Crystal	Space group	Case	expt.	Method	Remark	Result
cadmium metagermanate	C2/c	-	-	mBEEF	-	theoretical E_g (direct) 2.355 eV
AgCu2PS4	I-42m	Hg substituting for Cu, 1 in 8	-	HSE06	-	theoretical largest energy gap near the Fermi level 1.847 eV; theoretical energy gap between occupied and unoccupied states 0.000 eV
LaPt4Zn	Cmmm	substitutional Cu impurity at the Zn site, 1 in 6	-	r2SCAN+SOC	doubtful: it includes the strain energy of another functional's geometry	substitution energy 0.73 eV
ordered AlTe0.25Se0.5S0.25	P3m1	substitutional I impurity at the S site, 1 in 4	-	rev-vdW-DF2	doubtful: the cell, or its vacuum, may be too small for this result	theoretical largest energy gap near the Fermi level 0.292 eV
β′-molybdic anhydride	-	substitutional Ir impurity at the Mo site (site 1 of 2), 1 in 8	-	r2SCAN	doubtful	substitution energy 6.72 eV
Ca5NbN4F2	Amm2	neutral F vacancy, 36-atom cell, from the pure elements	-	r2SCAN	-	energy of formation 5.57 eV
bridgmanite (magnesium metasilicate)	-	substitutional Pb impurity at the Si site, 12.5% Pb	undoped MgSiO3 (enstatite, Pbca): band gap 8.8 eV (300 K, normal-incidence specular reflectance)	DD-PBE0	-	theoretical largest energy gap near the Fermi level 6.707 eV; theoretical energy gap between occupied and unoccupied states 6.707 eV
Ti12AgZn3	P4/mmm	Ga substituting for Zn (site 1 of 2), 1 in 6	-	HISS	-	density of states within about 0.4 eV of the Fermi energy 0.810 states/eV per atom
KNaLaNbO5	P4/nmm	substitutional Hf impurity at the Nb site, 1 in 4	-	PBEsol	-	substitution energy 1.28 eV
ordered TaPtSi0.5Ge0.5	Pm	-	-	HSE06	-	theoretical bandgap 0.00 eV
TlSn2Br5	Fmmm	substitutional Ge impurity at the Sn site, 1 in 8	-	r2SCAN	-	substitution energy 0.76 eV
SrNiSi	P4/nmm	neutral Sr vacancy, 24-atom cell	-	HSE12s	-	density of states within about 0.4 eV of the Fermi energy 0.575 states/eV per atom
Ti4MnRh3	P4/mmm	-	-	PBEsol	-	bulk modulus K 209 GPa
AgCuZnSnTe4	I-4	substitutional Ga impurity at the Zn site, 1 in 5	-	MACE-MPA-0 (machine-learned potential)	-	substitution energy 0.20 eV
Rh3NiZn4	P4/mmm	-	-	LAK	-	density of states within about 0.4 eV of the Fermi energy 0.590 states/eV per atom
silver sesquioxide	Fdd2	substitutional Hf impurity at the Ag site, 1 in 12	-	r2SCAN	-	cell parameter a 10.56 angstrom; cell parameter along the b axis 13.00 angstrom; lattice constant c 3.675 angstrom; average of the 4 shortest interatomic distances from the doping site 2.076 angstrom; lattice volume change on a per-atom basis 0.770 %
Hf2RuSi2	P4/mbm	-	-	MACE-MPA-0 (machine-learned potential)	-	ΔH_f -0.87 eV atom⁻¹
Ni2As	Fm-3m	(111) surface plane, 15.6 Å film	-	HSE06	-	electron work function 4.77 eV
CrMn2Ni	P4/mmm	-	-	PBEsol	doubtful	lowest Γ-point phonon frequency excluding acoustic modes (imaginary reported as negative) 188.8 cm-1
KLaTa2O6	Fm-3m	substitutional Sr impurity at the K site, 1 in 4	-	r2SCAN	-	substitution energy -0.41 eV
Co2RuNiCu3	Amm2	-	-	SevenNet-0 (machine-learned potential)	-	atomic volume 11.8 Å3/atom
Sr2ZnO2I2	-	substitutional N impurity at the O site in a sheet, 1 in 8	-	r2SCAN	-	cell parameter a 4.126 angstrom; thickness excluding van der Waals radii 6.671 angstrom; average of the 2 shortest interatomic distances from the doping site 2.023 angstrom; relative variation of the area per atom 0.016 %
triclinic thallium antimony disulfide	-	(001) surface plane, 11.2 Å film	bulk TlSbS2 (P-1): smallest direct gap 1.69 eV (300 K, reflectivity)	LDA	-	theoretical E_g (direct) 1.491 eV
Hf3ZrC3N	Cm	neutral N vacancy (next to 3 Hf and 3 Zr), 48-atom cell, from the pure elements	-	r2SCAN	doubtful	energy of formation 3.43 eV